When a Li substitutional on Ag (site 1 of 3) in rhombohedral Ag5Cu4 (space group No. 146) (substitution level 1/20) is calculated with r²SCAN, the DOS within ~0.4 eV of EF is 0.273 states/eV per atom. When an As substitutional on Si in tetragonal Cr4Al13Si4 (space group No. 119) (substitution level 1/8) is calculated with r²SCAN, the DOS within ~0.4 eV of EF is 0.337 states/eV per atom, the spin polarization near EF is -3.31 %, the total spin magnetic moment of the cell is 3.967 Bohr magnetons and the maximum local spin moment is 0.610 Bohr magnetons. We ran GGA-PBEsol on a neutral Ti-on-Si antisite in TiPd5Si (space group P4/mmm) (28-atom cell) and found that its DOS within ~0.4 eV of EF is 0.371 states/eV per atom. We ran r²SCAN+D4 on a neutral As vacancy defect in monoclinic La6As2P3S (space group No. 12) (36-atom supercell) and found that its DOS within ~0.4 eV of EF is 0.343 states/eV per atom. We ran r²SCAN on monoclinic Hf2Nb4C3 (space group No. 12) and found that its DOS within ~0.4 eV of EF is 0.391 states/eV per atom, its modulus of rigidity (Hill average) is 111.0 GPa, its polycrystalline Young's modulus (Hill) is 281.3 GPa, its maximum zone-centre vibrational frequency of the computational cell is 660.9 cm-1, its formation energy referenced to the P-3m1 phases of Nb2C and Hf2C is -3.328 meV atom⁻¹ and its Voigt-Reuss-Hill Poisson ratio ν_VRH is 0.268. When As substituting for Ge (site 2 of 5) in Si6CGe5 (space group Pm) (1 in 20) is calculated with HSE, the DOS within ~0.4 eV of EF is 0.067 states/eV per atom. We ran r²SCAN+SOC on a Pb substitutional on Al in tetragonal ScTiCu4GaAl (space group No. 123) (substitution level 1/4) and found that its DOS within ~0.4 eV of EF is 0.301 states/eV per atom. When a Cu substitutional on Ag in rhombohedral Ca4AuAg2 (space group No. 166) (substitution level 1/8) is calculated with GGA-PBEsol, the DOS within ~0.4 eV of EF is 0.678 states/eV per atom.